DFT results

NiCu3 [C2/m] was studied in v2-sregTM (remark: doubtful: the average over energy may be far from the value at the Fermi level itself, and can even change the other way), where its density of states within about 0.4 eV of the Fermi energy equals 0.500 states/eV per atom.
A cobalt atom occupying a ruthenium lattice site (Co_{Ru}) in La3Ru [Pnma] (1-in-8 replacement) was studied in HSE12, where its density of states within about 0.4 eV of the Fermi energy equals 0.726 states/eV per atom.